Calculated properties

B2GP-PLYP-D3(BJ)//ωB97X-D3(BJ) predicts that the gas-phase dissociative ionization e⁻ + IrCp(C2Me2) → Ir(C2Me2)⁺ + Cp + 2 e⁻ (C2Me2: 2-butyne) (remark: not checked against measurements; a ground state's spin is unsure) has an Eth (thermochemical, 0 K) of 11.82 eV.

LAK on r²SCAN geometries predicts that a Zn atom (with a share of the trapped electrons; neighbours O at 1.96, 2.01 and 2.06 Å; nearest metal Zn at 2.48 Å; 3.6 Å from the defect) at interstitial H (charge -1; as a hydroxyl; nearest metals Zn at 2.4 Å, Zn at 2.5 Å, In at 2.6 Å, Zn at 2.7 Å and In at 2.9 Å) in amorphous In-Zn oxide (In:Zn = 1:5) (remark: such values missed their lab check; a learned potential made the glass; it may ionize in a larger cell; metals trap two of the electrons, and in HSE06 such forms are almost never as stable as charge +1) has a ⁶⁷Zn quadrupole coupling constant (C_Q) of -11.6 MHz and an asymmetry ηQ of the quadrupole coupling tensor of 0.14.

r²SCAN+rVV10 gives a free-standing (0001) film of 6 cation layers cut from hexagonal (P-3m1) La2O3 (indices based on a 3.9 × 3.9 × 6.1 Å unit cell, bare surfaces) (remark: the same calculation in HSE06 missed its lab check; the k-mesh can miss a band edge) an E_vac − E_VBM(bulk) averaged over both surfaces of 5.66 eV.

PBEsol ΔSCF on r²SCAN+rVV10 geometries predicts that a C atom (bonded to 3 H and N; one of 8 alike) of intact adsorbed Zr(NMe2)4 on hydroxylated α-Al2O3(0001) slab carrying 15.3 bridging OH groups per square nanometer of surface (adsorption density 0.73 nm⁻²) (remark: not checked against measurements) has a binding-energy shift of the C 1s photoelectron peak relative to the C site bonded to 3 H and N in the gas-phase TDMAZ precursor of -1.14 eV.

DD-PBE0 on HSE06 geometries gives the Ir_Ga defect in InGaZnO4 (P2/m) (Ga and Zn ordered in rows, charge +1, spin 1/2, about Cs symmetry, nucleus: Ir with 5 O at 1.89 to 2.06 Å, part of the defect and with the most spin) (remark: transition-metal guests' couplings missed their lab check; the orbital term is left out, and may be large; the isotropic part lacks core polarization) an axial ¹⁹³Ir hyperfine coupling b (A∥ = a + 2b) of -24.7 MHz.

ωB97M-V/SMD//B3LYP-D4 gives the fourth transition state in the aqueous cleavage of the Hf-N bond of Hf(OH)3-NH2 (a cluster model of the oxidised surface of a nitride of Hf) by H2O2 (keeping its O-O bond) (3 further explicit waters, etchant at 1 mol/L, a path on which the metal first binds the new group; at this point: Hf-N breaks) a WBI(Hf–N_leaving) of 0.08, a q_IAO(central Hf) of 1.71 e and an IAO-derived partial atomic charge on the N being displaced of -0.84 e.

r²SCAN+rVV10 gives Ca/Hf co-substituted wurtzite GaN with cation-site fractions of 16.7% Ca and 16.7% Hf (film orientation (0001), +2% biaxial strain, single quasi-random Ga32Ca8Hf8N48 supercell, mono-domain) a clamped-ion piezoelectric constant e33 of -0.69 C m⁻², a relaxed-ion minus clamped-ion piezoelectric constant e33 of 2.59 C m⁻² and an unrelaxed-ion elastic constant C33 of 339 GPa.

LAK on r²SCAN geometries gives an O atom (bonded to 1 Ga and 3 Zn; 3.48 Å from the defect) at an O vacancy (charge +2; the missing O was bonded to 3 In and 1 Zn; nearest metals In at 2.1 Å, In at 2.4 Å, Zn at 2.5 Å, In at 2.8 Å and Zn at 3.1 Å) in amorphous oxide with a metal composition of In:Ga:Zn = 2:1:1 (remark: such values missed their lab check; a learned potential made the glass; includes a lasting rearrangement of the glass) a nuclear quadrupole coupling constant C_Q of ¹⁷O of 3.11 MHz.

binary-encounter-Bethe (BEB) theory on Hartree-Fock orbitals with an ωB97M-V threshold predicts that gaseous GaF3(CO) (name: carbonyltrifluorogallium) (remark: not checked against measurements; its ionization threshold is unsure) has a total ionization cross section at an incident electron energy of 15 eV of 0.0495 Å², a total ionization cross section at an incident electron energy of 20 eV of 0.747 Å², a total ionization cross section at an incident electron energy of 30 eV of 3.07 Å², a total ionization cross section at an incident electron energy of 50 eV of 5.78 Å², a total ionization cross section at an incident electron energy of 70 eV of 7.03 Å² and a total ionization cross section at an incident electron energy of 100 eV of 7.68 Å².

HSE06 on r²SCAN+rVV10 geometries predicts that P42/nmc tetragonal Hf0.5Zr0.5O2 containing 12.5% scandium and 12.5% niobium on the metal sites (σ = 0, single SQS configuration, Hf12Zr12Sc4Nb4O64) (remark: not checked against measurements) has a calculated bandgap (counting any defect levels) of 4.9 eV.

unimolecular rate theory on r²SCAN-D4//PBE0-D3(BJ) predicts that gaseous CF2CCHCCF (10 Pa in 100 Pa of N2) (remark: the same calculation in ωB97M-V missed its lab check on main-group rates; faster routes may be missing) has a decadic logarithm of the maximum total rate coefficient for single-step unimolecular decomposition in s⁻¹ at 100 °C of -26.2, a decadic logarithm of the maximum total rate coefficient for single-step unimolecular decomposition in s⁻¹ at 200 °C of -17.1, a decadic logarithm of the maximum total rate coefficient for single-step unimolecular decomposition in s⁻¹ at 300 °C of -11.1, a decadic logarithm of the maximum total rate coefficient for single-step unimolecular decomposition in s⁻¹ at 400 °C of -6.9 and a temperature for an upper-limit total one-step unimolecular decomposition rate of 0.01 s⁻¹ of 570 °C.

B2GP-PLYP-D3(BJ)//ωB97X-D3(BJ) predicts that gaseous CuF(OH)⁺ (triplet, cation of: fluoro(hydroxo)copper) (remark: the singlet is spin-contaminated, so the true gap is probably about twice this; a ground state's spin is unsure) has a singlet–triplet splitting ΔEST (singlet minus triplet, no ZPE) of 0.03 eV.